[r²SCAN+rVV10] clean amorphous InGaZnO4 surface, surface In atom (bonded to 4 O, and to Cl of the adsorbate; 1.2 Å below the adsorbate-free surface's top heavy atom) beside intact adsorbed MoO2Cl2, θ = 0.86 nm⁻² (remark: one small patch, and a learned potential made the glass; partly dissociated, with a bond stretched by over 18%; at best metastable, as a reacted form is lower): d_min(In–O) = 1.97 Å, length of the longest indium–oxygen bond = 2.33 Å, indium–chlorine bond distance to the adsorbate = 2.54 Å
[r²SCAN+rVV10] hydroxylated bixbyite In2O3(111), with 3.4 bridging OH per nm², surface In atom (bonded to 5 O; 1.7 Å below the surface's top heavy atom; one of 3 alike): d_min(In–O) = 2.07 Å, length of the longest indium–oxygen bond = 2.22 Å